First-principles data

Within a calculation of effective masses (r2SCAN on HSE06's structure, without spin-orbit coupling), CuIn2PS2 (space group Cm) is found to have a distance from the electrons' edge to the other spin's of 0.00 eV, an electrons' distance to the next band at their edge of 2.23 eV, a holes' least distance to the next band, among the states near their edge of 0.03 eV, a hole mass in the lightest direction of 0.28 mₑ, a hole mass in the heaviest direction of 9.79 mₑ and a distance from the holes' edge to the other spin's of 0.00 eV.
CsHf2Br9 (space group P2/c) was studied in r2SCAN+rVV10, where its net moment equals 0.00 μB per atom.
The (170) surface of PdIn3 (space group Cmcm) was studied in r2SCAN, where its work function equals 4.25 eV.
the UPd5Al2(114) surface (space group I4/mmm) was studied in r2SCAN, where its work function equals 4.22 eV.
Within r2SCAN, the YZrCo6(0001) surface (space group R3m) is found to have a surface energy of 1.41 J/m².
the Nb5Ir7(111) surface (space group Pmm2) was studied in r2SCAN, where its surface energy equals 2.57 J/m².
Within BEEF-vdW, on RPBE's structures, the (100) surface of Li2Ag4In3 (space group C2/m) (remark: relaxed again to a volume 8% larger than its try's) is found to have an adsorption energy of H by BEEF-vdW of 0.42 eV, an adsorption energy of Cl by BEEF-vdW of -1.38 eV and an adsorption energy of H less that of Cl by BEEF-vdW of 1.80 eV.
Within r2SCAN+rVV10, BaPtBi (space group P-6m2) is found to have a net moment of 0.00 μB per atom.